DFT results

At the r2SCAN+rVV10 level, a (001) slab of BaLu$_{2}$O$_{4}$ [Pnma] shows a surface energy σ of 1.19 J m-2.

At the r²SCAN level, a (100) slab of KSbO3-type Bi$_{3}$Ir$_{3}$O$_{11}$ shows a surface energy σ of 1.07 J m-2.

At the r2SCAN+rVV10 level, a (102) slab of Cu$_{2}$InGaTe$_{4}$ [I-4] shows a surface energy σ of 0.52 J m-2.

At the r²SCAN level, a (31-1) slab of Rb$_{2}$Ba$_{2}$O$_{3}$ [C2/m] shows a surface energy σ of 0.27 J m-2.

According to r2SCAN+rVV10, a (102) slab of PdSeI [P4$_{2}$/mmc] has a surface energy σ of 0.44 J m-2.

At the r²SCAN level, a (311) slab of Sc$_{2}$FeRh$_{5}$B$_{2}$ [P4/mbm] shows a surface energy σ of 2.23 J m-2.

At the r²SCAN level, a (103) slab of HfCuSiAs [P4/nmm] shows a surface energy σ of 1.48 J m-2.

According to r²SCAN, a (201) slab of Li$_{5}$PS [P4/mmm] has a surface energy σ of 0.62 J m-2.

According to r²SCAN, a (0001) slab of YBi(BO$_{3}$)$_{2}$ [R-3] has a surface energy σ of 0.70 J m-2.

According to r²SCAN, a (001) slab of Ca$_{5}$Si$_{3}$ [I4/mcm] has a surface energy σ of 0.92 J m-2.

At the r2SCAN+rVV10 level, a (01-15) slab of Bi$_{2}$Po$_{3}$ [R-3m] shows a surface energy σ of 0.38 J m-2.

At the r²SCAN level, a (011) slab of Li$_{3}$MoO$_{4}$ [P-1] shows a surface energy σ of 0.95 J m-2.